First-principles data

Q: What does r2SCAN+rVV10 give for the reaction Ge-Ge + HCl → Ge-Cl + H-Ge of one molecule with one Ge-Ge bond in vitreous GeSe (at one 2.58 Å bond picked for a low transition state, with the attacked Ge bonded to 3 Se and 1 Ge, and the leaving Ge to 1 Se and 2 Ge at angles of 93° and 97° to the bond) (remark: this method missed its lab check on reaction energies; a learned potential made the glass; the attacked bond doesn't fully break)?
A: The reaction energy (from the free gas and the empty glass, negative if favourable) is 0.24 eV.

Task: estimate the rev-vdW-DF2 result for the reaction Rh(EtCp)(cod)* + O* → Rh(cod)* + cyclo[C(CH2CH3)CH(O)CHCHCH]* on Rh(100) (cod: 1,5-cyclooctadiene) (remark: this method puts whole depositions too far uphill; an adsorbed state has a lower form, perhaps behind a barrier).
Answer: reaction energy (each species adsorbed separately) -1.83 eV

Task: estimate the rev-vdW-DF2 result for the reaction AlH(acac)* → Al(acac)* + H* on Al/Ru-terminated RuAl(110) (acac: acetylacetonate) (remark: this method puts whole depositions too far uphill).
Answer: reaction energy (each species adsorbed separately) 0.19 eV

Q: What does HSE06-D3(BJ)//r2SCAN+rVV10 give for the etch step *Al + *NH2 + HBr(g) → *Al-Br + NH3(g) (HBr turning NH2 into NH3; once the site has reacted with 1 HBr) on AlN(10-10) with each surface Al terminated by one F and each surface N by one H (0.93 nm² cell) (remark: not checked against measurements; other bonds change too; the reference surface relaxed to a lower form)?
A: The reaction energy (from the separated reactants to the separated products, at the best site found) is 0.39 eV.

Q: What does r2SCAN+rVV10 give for the reaction SiH2Cl2(g) → SiHCl2* + H* (dissociative adsorption; SiHCl2 goes to the Sn atom and H to the Ge atom) at the two atoms of one dimer (bare Ge and bare Sn) on Ge(001)-(2×1):H surface, apart from the reacting sites (2.56 nm² cell) (remark: not checked against measurements; one fragment hasn't reached its own site; other bonds change too; the product isn't quite the equation's)?
A: The reaction energy (from the separated reactants to the product) is -0.56 eV.

Q: What does r2SCAN+rVV10//rev-vdW-DF2 give for BF$_2$* → BF* + F* on Pt(111) (remark: not checked against measurements)?
A: The reaction energy (each species adsorbed separately) is 1.02 eV.

Task: estimate the rev-vdW-DF2 result for Al–Cl bond cleavage in surface-bound Al(N(CH$_3$)$_2$)2Cl, giving adsorbed Al(N(CH$_3$)$_2$)2 and adsorbed Cl, on Al-terminated D023 ZrAl$_3$(110) (remark: this method puts whole depositions too far uphill).
Answer: reaction energy (each species adsorbed separately) 0.08 eV

Task: estimate the RPBE//rev-vdW-DF2 result for the reaction BH3* → BH2* + H* on Mo(110) precovered with 2.3 (Cp) per nm² (1.75 nm² cell) (remark: not checked against measurements).
Answer: reaction energy (each species adsorbed separately) -0.05 eV

Q: What does rev-vdW-DF2 give for the dissociation of adsorbed Al(CH3)Cl2 into adsorbed AlCl2 and CH3 on the Al-terminated NiAl(100) surface (remark: this method puts whole depositions too far uphill)?
A: The reaction energy (each species adsorbed separately) is 0.14 eV.

Task: estimate the HSE06-D3(BJ)//r2SCAN+rVV10 result for the etch step (*NH)2(*O)SiF + HCl(g) → (*NH)2SiClF + *OH (HCl breaking the Si-O back bond) on non-crystalline Si$_2$N$_2$O with functional groups at areal densities of 1.7 nm⁻² (NH$_2$), 3.4 nm⁻² (OH) and 3.4 nm⁻² (NH) (at the Si that starts bonded to F at 1.59, O at 1.64, N at 1.69 and N at 1.71 Å, whose 1.64 Å bond breaks, 1.18 nm² cell) (remark: not checked against measurements; its edge-sharing tetrahedra may be unusually reactive; one patch of a glass that a learned potential made; one site of one small amorphous model; the surface is metastable, as it has a lower form).
Answer: reaction energy (from the separated reactants to the product) -0.18 eV

Task: estimate the ωB97M-V//r2SCAN+rVV10 result for the reaction O-H* + O-Ta(NMe2)4* → (O)2Ta(NMe2)3* + HNMe2 (later ligand exchange; following O-H* + Ta(NMe2)5 → O-Ta(NMe2)4* + HNMe2; the grafted Ta is bonded to one O of the surface) on hydroxylated hexagonal La$_2$O$_3$(0001) surface with 10.0 OH/nm² (1.20 nm² cell) (remark: not checked against measurements).
Answer: reaction energy (to the separated products) 1.33 eV, reaction energy (to the separated products, at the best site found) -0.50 eV, reaction energy (to the adsorbed products, before desorption) 0.30 eV and desorption energy of the gaseous product 1.03 eV

Q: What does rev-vdW-DF2 give for the reaction CH3C(C)NCCHN* → CH3C(C)NC* + HCN* on Al/Co-terminated CoAl(110) precovered with 14.3 Al per nm² (0.91 nm² cell) (remark: not checked against measurements; an adsorbed state may be short-lived)?
A: The reaction energy (each species adsorbed separately) is 0.72 eV.

Q: What does RPBE//r2SCAN+rVV10 give for the reaction O-Zr(NEtMe)3* + OH → O-Zr(NEtMe)2(NMeCHMe)* + H2O (hydrogen abstraction by a radical; following O-H* + Zr(NEtMe)4 → O-Zr(NEtMe)3* + HNEtMe; the grafted Zr is bonded to one O and one OH of the surface) on α-cristobalite SiO$_2$(101) at a hydroxyl coverage of 4.9 nm⁻² (one OH per silanol Si) (1.63 nm² cell) (remark: not checked against measurements)?
A: The reaction energy (from the separated reactants to the separated products) is -1.55 eV.

Task: estimate the r2SCAN+rVV10//rev-vdW-DF2 result for the elementary step Rh(C$_2$H$_4$)$_2$* → Rh(C$_2$H$_4$)* + C$_2$H$_4$* over the Al/Rh termination of RhAl(110) after deposition of 11.9 Al atoms per nm² (1.01 nm² cell) (remark: this method puts whole depositions too far uphill).
Answer: reaction energy (each species adsorbed separately) -1.29 eV

Task: estimate the optB88-vdW//rev-vdW-DF2 result for SiH$_3$Cl* → SiH$_3$* + Cl* on the Si-terminated MnP-type RhSi(011) surface (b < a < c setting) with 12.6 Si nm⁻² preadsorbed (1.58 nm² cell) (remark: not checked against measurements; the surface itself rearranges; the search may have missed a lower arrangement of the layer).
Answer: reaction energy (each species adsorbed separately) -0.87 eV

Q: What does rev-vdW-DF2 give for the reaction TiCpNCl3* → TiCpCl3* + N* on N/Ti-terminated TiN(100) (remark: this method puts whole depositions too far uphill; an adsorbed state has a lower form, perhaps behind a barrier)?
A: The reaction energy (each species adsorbed separately) is 2.40 eV.

Q: What does RPBE//rev-vdW-DF2 give for Hf(NH)Br$_4$(a) → HfBr$_4$(a) + NH(a), HfN(100), Hf/N termination (remark: this method puts whole depositions too far uphill)?
A: The reaction energy (each species adsorbed separately) is 1.00 eV.

Task: estimate the RPBE//r2SCAN+rVV10 result for the reaction O-H* + O-InMe2* → (O)2InMe* + CH4 (later ligand exchange; following O-H* + InMe3 → O-InMe2* + CH4; the grafted In is bonded to one O and one OH of the surface) on (-111) surface of monoclinic HfO$_2$, hydroxylated with 2.3 terminal and 2.3 bridging OH per nm² (1.31 nm² cell) (remark: not checked against measurements).
Answer: reaction energy (to the separated products) 0.09 eV, reaction energy (to the adsorbed products, before desorption) 0.25 eV and desorption energy of the gaseous product -0.15 eV

Q: What does rev-vdW-DF2 give for Ir(CH$_2$CHCHCH$_2$)* + O* -> Ir* + CH$_2$CHCH(CH$_2$)O* on iridium(100) (remark: this method puts whole depositions too far uphill)?
A: The reaction energy (each species adsorbed separately) is 0.55 eV.

Q: What does optB88-vdW//rev-vdW-DF2 give for the reaction Ta(CH3)2(NH3)Cl2* → Ta(CH3)(NH3)Cl2* + CH3* on N-terminated ε-TaN(10-11) (remark: this method puts whole depositions too far uphill)?
A: The reaction energy (each species adsorbed separately) is -0.84 eV.

Task: estimate the r2SCAN+rVV10//rev-vdW-DF2 result for the reaction HCl* → Cl* + H* on Si-terminated Mo3Si(110) precovered with 8.9 C per nm² (1.35 nm² cell) (remark: not checked against measurements; the surface itself rearranges; may include a further rebuilding of the surface).
Answer: reaction energy (each species adsorbed separately) -1.83 eV

Q: What does r2SCAN+rVV10 give for the reaction AlMe3 → AlMe2* + Me* (dissociative adsorption) on pristine Co(0001) surface (0.84 nm² cell) (remark: not checked against measurements; other bonds change too)?
A: The reaction energy (from the separated reactants to the product) is -2.39 eV.

Task: estimate the RPBE//rev-vdW-DF2 result for the elementary step SiH$_3$Cl* → SiH$_3$* + Cl* on NbSi$_2$(10-12) (Si termination) with CH$_3$O pre-adsorbed at 7.8 per nm² (1.53 nm² cell) (remark: not checked against measurements; the surface itself rearranges; an adsorbed state may be short-lived; it may split as it lands; the layer rearranges into a higher form than its reference, and a lower one may exist).
Answer: reaction energy (each species adsorbed separately) 1.44 eV

Q: What does RPBE//rev-vdW-DF2 give for the reaction Ti(N(CH3)2)4* → Ti(N(CH3)2)3* + N(CH3)2* on Si/Ti-terminated Ti5Si3(0001) (remark: this method puts whole depositions too far uphill; the program warned about an electronic state)?
A: The reaction energy (each species adsorbed separately) is -0.99 eV.

Task: estimate the r2SCAN on r2SCAN+rVV10 geometries result for the reaction P=O + HCl → P(Cl)-OH of one molecule with one P=O bond in borophosphosilicate glass with three B and two P to 14 Si (modelled as Si28B6P4O75) (at one 1.45 Å bond picked as typical, with the attacked P bonded to O at 1.45, O at 1.57, O at 1.57 and O at 1.58 Å, and the double bond's O to 1 P) (remark: the same calculation in r2SCAN+rVV10 missed its lab check on reaction energies; the glass is a bond-switching model).
Answer: reaction energy (from the free gas and the empty glass, negative if favourable) 1.07 eV

Task: estimate the RPBE//rev-vdW-DF2 result for the reaction H2* → 2 H* on Al/Sc-terminated Al3Sc(111) precovered with 4.3 N(CH3)2 per nm² (1.16 nm² cell) (remark: not checked against measurements).
Answer: reaction energy (each species adsorbed separately) -0.25 eV

Task: estimate the RPBE//rev-vdW-DF2 result for the surface reaction SiH$_3$Cl_ad → SiH$_2$Cl_ad + H_ad on Si-terminated MoSi$_2$(112) (tetragonal phase) in the presence of 16.9 coadsorbed F per nm² (1.24 nm² cell) (remark: not checked against measurements; the surface itself rearranges; the layer rearranges into a higher form than its reference, and a lower one may exist; the layer has a lower arrangement that the search missed; may include a further rebuilding of the surface).
Answer: reaction energy (each species adsorbed separately) 1.31 eV

Q: What does rev-vdW-DF2 on r2SCAN+rVV10 geometries give for the reaction Ge-Se + H2S → Ge-SH + H-Se of one molecule with one Ge-Se bond in amorphous GeSe2 (at one 2.44 Å bond picked for a low transition state, with the attacked Ge bonded to 2 Se, and the leaving Se to 2 Ge at an angle of 94° to the bond) (remark: the same calculation in r2SCAN+rVV10 missed its lab check on reaction energies; a learned potential made the glass; the attacked bond doesn't fully break)?
A: The reaction energy (from the free gas and the empty glass, negative if favourable) is 0.31 eV.

Q: What does RPBE//rev-vdW-DF2 give for the reaction HfCp2* → Hf(Cp)* + (Cp)* on Si-terminated HfSi(210) (axes b < c < a) (remark: this method puts whole depositions too far uphill)?
A: The reaction energy (each species adsorbed separately) is -0.43 eV.

Q: What does rev-vdW-DF2//r2SCAN+rVV10 give for the reaction GeCl3* + H* → GeCl2* + HCl(g) (elimination from an adsorbed fragment; the group's Cl leaves with the other site's H, and its Ge atom bonds to that site) at two bonded surface atoms (Ge-GeCl3 and Ge-H) on otherwise H-terminated Si(110) (1.25 nm² cell) (remark: not checked against measurements)?
A: The reaction energy (to the separated products) is 1.90 eV, the reaction energy (to the adsorbed products, before desorption) is 1.64 eV and the desorption energy of the gaseous product is 0.26 eV.

Task: estimate the rev-vdW-DF2 result for the fragmentation of surface-bound AlH(CH$_3$)$_2$ into AlH(CH$_3$) and CH$_3$ adsorbates on Al-terminated Al$_3$Ta(110) after preadsorption of 5.7 × 10¹⁴ I atoms/cm² (1.4 nm² cell) (remark: this method puts whole depositions too far uphill; an adsorbed state may be short-lived; the layer rearranges into a higher form than its reference, and a lower one may exist).
Answer: reaction energy (each species adsorbed separately) 0.24 eV

Q: What does rev-vdW-DF2 give for the reaction cyclo[C(CH3)CH(Si)CHCHCH]* → (MeCp)* + Si* on Sc/Si-terminated ScSi(010) (axes c < a < b) (remark: not checked against measurements)?
A: The reaction energy (each species adsorbed separately) is -1.51 eV.